Crystal, System, Functional, Remark, Result
substitutional Ru on one Al site 2.3 Å below the Al-terminated θ-CuAl2(001) surface, -, r2SCAN+rVV10 on rescaled rev-vdW-DF2 geometries, the same calculation in rev-vdW-DF2 missed its lab check on pure metals, substitution energy of Ru for Al relative to bulk Ru and bulk Al -0.19 eV; segregation energy relative to the equivalent site 4.7 Å below the surface (negative if this site is favored) 0.07 eV
As substituting for one Ti atom at a depth of 1.3 Å in Al-terminated γ-TiAl(110), indexing convention: 4 atoms per unit cell, rev-vdW-DF2, this method missed its lab check on pure metals, "energy change on replacing one titanium atom with arsenic drawn from gaseous AsH3 less 3/2 H2, the removed atom going to solid titanium -1.25 eV; segregation energy relative to the equivalent site 4.2 Å below the surface (negative if this site is favored) -0.49 eV"
Si-terminated MnP-type RhSi(011) with one Si atom replaced by W at a depth of 1.4 Å, b < a < c setting, rev-vdW-DF2, "this method missed its lab check on pure metals; a whole plane shifted sideways, so it may depend on the slab's size", substitution energy of W for Si relative to bulk W and bulk Si 3.14 eV
Rh substituted at the Ta position in non-crystalline Ta4N5, arithmetic mean over sites, RPBE on r2SCAN geometries, not checked against measurements; a learned potential made the glass, substitutional energy with respect to bulk rhodium and bulk tantalum 1.66 eV
Al in place of one Si atom 3.4 Å below the Si/Ti-terminated TiSi(210) surface, axes b < c < a, r2SCAN+rVV10 on rescaled rev-vdW-DF2 geometries, the same calculation in rev-vdW-DF2 missed its lab check on pure metals, substitution energy of Al for Si relative to bulk Al and bulk Si 1.06 eV; segregation energy relative to the equivalent site 5.0 Å below the surface (negative if this site is favored) 0.10 eV
Ir(100) with one Ir atom 1.8 Å below the surface replaced by Ti, -, r2SCAN+rVV10 on rescaled rev-vdW-DF2 geometries, "the same calculation in rev-vdW-DF2 missed its lab check on pure metals; the real surface reconstructs, unlike this one", substitution energy of Ti for Ir relative to bulk Ti and bulk Ir -3.08 eV; segregation energy relative to the equivalent site 3.8 Å below the surface (negative if this site is favored) -0.50 eV
C_Rh in the first atomic plane of stepped Rh(211), C moves off-site on relaxation, BEEF-vdW on rescaled rev-vdW-DF2 geometries, the same calculation in rev-vdW-DF2 missed its lab check on pure metals, formation energy of substitutional C at the Rh site with respect to CH4(g) − 2 H2(g) and Rh(s) 1.51 eV; segregation energy relative to the equivalent site 4.5 Å below the surface (negative if this site is favored) -1.95 eV
"Hf_Si in CoSi(100) (Co/Si-terminated, site depth 3.0 Å)", -, rev-vdW-DF2, this method missed its lab check on pure metals; the clean slab may be magnetic, substitution energy of Hf for Si relative to bulk Hf and bulk Si 0.87 eV
Cu in place of one Sc atom 2.6 Å below the Al/Sc-terminated Al3Sc(111) surface, -, r2SCAN+rVV10 on rescaled rev-vdW-DF2 geometries, the same calculation in rev-vdW-DF2 missed its lab check on pure metals, substitution energy of Cu for Sc relative to bulk Cu and bulk Sc 2.31 eV; segregation energy relative to the equivalent site 4.9 Å below the surface (negative if this site is favored) -0.49 eV
Ru(10-10) with one Ru atom 3.0 Å below the surface replaced by Mg, -, rev-vdW-DF2, this method missed its lab check on pure metals, substitution energy of Mg for Ru relative to bulk Mg and bulk Ru 0.64 eV; segregation energy relative to the equivalent site 4.6 Å below the surface (negative if this site is favored) -0.01 eV
As in place of one Si atom in the top plane of the Mo/Si-terminated tetragonal MoSi2(110) surface, -, RPBE on rescaled rev-vdW-DF2 geometries, the same calculation in rev-vdW-DF2 missed its lab check on pure metals, "energy change on replacing one silicon atom with arsenic drawn from gaseous AsH3 less 3/2 H2, the removed atom going to solid silicon -0.25 eV; segregation energy relative to the equivalent site 4.5 Å below the surface (negative if this site is favored) -0.76 eV"
one iridium atom incorporated on the ruthenium sublattice of RuAl at 4.3 Å below the aluminum-terminated (100) face, -, r2SCAN+rVV10 on rescaled rev-vdW-DF2 geometries, "the same calculation in rev-vdW-DF2 missed its lab check on pure metals; run without spin, though it may be magnetic", substitution energy of Ir for Ru relative to bulk Ir and bulk Ru -0.98 eV
Mg in place of one Ti atom 2.2 Å below the Ti(0001) surface, -, r2SCAN+rVV10 on rescaled rev-vdW-DF2 geometries, "the same calculation in rev-vdW-DF2 missed its lab check on pure metals; magnetic, but relaxed without spin", substitution energy of Mg for Ti relative to bulk Mg and bulk Ti 0.73 eV
Cu(100) with one Cu atom 1.8 Å below the surface replaced by Ni, -, rev-vdW-DF2, this method missed its lab check on pure metals, "substitutional incorporation energy of Ni from its ferromagnetic elemental solid, with the displaced Cu placed in solid Cu -0.02 eV; segregation energy relative to the equivalent site 5.4 Å below the surface (negative if this site is favored) 0.00 eV"
substitutional B on the Ta site 0.6 Å below the N-terminated ε-TaN(10-11) surface, B moves off-site on relaxation, BEEF-vdW on rescaled rev-vdW-DF2 geometries, the same calculation in rev-vdW-DF2 missed its lab check on pure metals, "energy change on replacing one tantalum atom with boron drawn from gaseous BH3 less 3/2 H2, the removed atom going to solid tantalum 0.50 eV; segregation energy relative to the equivalent site 3.7 Å below the surface (negative if this site is favored) -2.87 eV"
Si in place of one Ti atom 1.3 Å below the Al-terminated Al3Ti(110) surface, Si relaxes off the site, rev-vdW-DF2, this method missed its lab check on pure metals, substitution energy of Si for Ti relative to bulk Si and bulk Ti 2.22 eV; segregation energy relative to the equivalent site 4.0 Å below the surface (negative if this site is favored) 0.23 eV
Ru_Ni defect 3.3 Å beneath the Ni/Si-terminated (010) surface of NiSi, b < a < c setting, RPBE on rescaled rev-vdW-DF2 geometries, the same calculation in rev-vdW-DF2 missed its lab check on pure metals, "E_sub (Ru from Ru(s), Ni to FM Ni(s)) -0.01 eV; segregation energy relative to the equivalent site 5.0 Å below the surface (negative if this site is favored) -0.02 eV"
Rh substituted at the Ir position in non-crystalline Ir45Ta55, arithmetic mean over sites, r²SCAN, not checked against measurements; a learned potential made the glass; only 2 sites gave a value, substitutional energy with respect to bulk rhodium and bulk iridium 0.15 eV
one Sn atom replacing one Si atom 4.5 Å under the Si-terminated (011) face of IrSi, b < a < c setting, r2SCAN+rVV10 on rescaled rev-vdW-DF2 geometries, "the same calculation in rev-vdW-DF2 missed its lab check on pure metals; a whole plane shifted sideways, so it may depend on the slab's size", substitution energy referenced to solid α-Sn and solid Si 1.61 eV
C54-TiSi2(111) slab with one Sb atom substituted at the Ti site 4.7 Å below its Si-terminated surface, cell edges a₀ < b₀ < c₀, RPBE on rescaled rev-vdW-DF2 geometries, the same calculation in rev-vdW-DF2 missed its lab check on pure metals; the clean surface is partly reconstructed, "energy change on replacing one titanium atom with antimony drawn from gaseous SbH3 less 3/2 H2, the removed atom going to solid titanium 3.94 eV"
Mo(110) with one Mo atom 2.1 Å below the surface replaced by Ag, -, rev-vdW-DF2, this method missed its lab check on pure metals, substitution energy of Ag for Mo relative to bulk Ag and bulk Mo 1.93 eV; segregation energy relative to the equivalent site 4.4 Å below the surface (negative if this site is favored) 0.08 eV
one chlorine atom incorporated on the silicon sublattice in the outermost plane of the silicon-terminated (111) face of CoSi2, -, r2SCAN+rVV10 on rescaled rev-vdW-DF2 geometries, the same calculation in rev-vdW-DF2 missed its lab check on pure metals; the thin clean slab is slightly more stable with its upper planes slid, "E_sub (Cl from HCl(g) − ½H2(g), Si to Si(s)) 0.24 eV; segregation energy relative to the equivalent site 6.1 Å below the surface (negative if this site is favored) -3.35 eV"
Ir substituted at the W position in non-crystalline W50Si20N30, arithmetic mean over sites, PBEsol on r2SCAN geometries, not checked against measurements; a learned potential made the glass; the glass settled further at some sites, substitutional energy with respect to bulk iridium and bulk tungsten 0.67 eV
Na substituted at the Ti position in non-crystalline Ti42Si8N50, arithmetic mean over sites, r²SCAN, not checked against measurements; a learned potential made the glass, substitutional energy with respect to bulk sodium and bulk titanium 1.87 eV
Pd(100) with one Pd atom 1.9 Å below the surface replaced by Si, -, BEEF-vdW on rescaled rev-vdW-DF2 geometries, the same calculation in rev-vdW-DF2 missed its lab check on pure metals, substitution energy of Si for Pd relative to bulk Si and bulk Pd -1.85 eV; segregation energy relative to the equivalent site 3.9 Å below the surface (negative if this site is favored) -0.05 eV
C_Ru defect 2.2 Å beneath the CsCl-type RuSi(110) surface with mixed Ru/Si termination, C moves off-site on relaxation, RPBE on rescaled rev-vdW-DF2 geometries, "the same calculation in rev-vdW-DF2 missed its lab check on pure metals; metastable, as the impurity lies lower away from the site", formation energy of substitutional C at the Ru site with respect to CH4(g) − 2 H2(g) and Ru(s) 5.12 eV; segregation energy relative to the equivalent site 4.2 Å below the surface (negative if this site is favored) -0.19 eV
one copper atom incorporated on the molybdenum sublattice of Mo3Si at 1.5 Å below the silicon-terminated (110) face, Cu moves off-site on relaxation, rev-vdW-DF2, this method missed its lab check on pure metals, substitution energy of Cu for Mo relative to bulk Cu and bulk Mo 1.26 eV; segregation energy relative to the equivalent site 4.1 Å below the surface (negative if this site is favored) -0.47 eV
one C atom replacing one Al atom 1.1 Å under the Al-terminated (110) face of Al3Ta, C moves off-site on relaxation, RPBE on rescaled rev-vdW-DF2 geometries, the same calculation in rev-vdW-DF2 missed its lab check on pure metals, formation energy of substitutional C at the Al site with respect to CH4(g) − 2 H2(g) and Al(s) 3.92 eV; segregation energy relative to the equivalent site 4.0 Å below the surface (negative if this site is favored) 0.46 eV
Ti in place of one Si atom in the top plane of the Si/Ti-terminated Ti5Si3(0001) surface, -, r2SCAN+rVV10 on rescaled rev-vdW-DF2 geometries, the same calculation in rev-vdW-DF2 missed its lab check on pure metals; the slab may have a lower magnetic state, substitution energy of Ti for Si relative to bulk Ti and bulk Si 2.89 eV; segregation energy relative to the equivalent site 5.1 Å below the surface (negative if this site is favored) -0.34 eV
W(100) with one W atom 4.6 Å below the surface replaced by Mg, -, r2SCAN+rVV10 on rescaled rev-vdW-DF2 geometries, the same calculation in rev-vdW-DF2 missed its lab check on pure metals, substitution energy of Mg for W relative to bulk Mg and bulk W 1.77 eV
Al/Ir-terminated IrAl(110) with one outermost Al atom replaced by Ni, -, RPBE on rescaled rev-vdW-DF2 geometries, the same calculation in rev-vdW-DF2 missed its lab check on pure metals, "substitutional incorporation energy of Ni from its ferromagnetic elemental solid, with the displaced Al placed in solid Al 2.28 eV; segregation energy relative to the equivalent site 4.4 Å below the surface (negative if this site is favored) 0.01 eV"
one chlorine atom incorporated on the zirconium sublattice of ZrSi2 at 4.3 Å below the silicon-terminated (021) face, "axes c < a < b, Cl relaxes off the site", r2SCAN+rVV10 on rescaled rev-vdW-DF2 geometries, the same calculation in rev-vdW-DF2 missed its lab check on pure metals, "E_sub (Cl from HCl(g) − ½H2(g), Zr to Zr(s)) 6.51 eV; segregation energy relative to the equivalent site 4.6 Å below the surface (negative if this site is favored) 0.75 eV"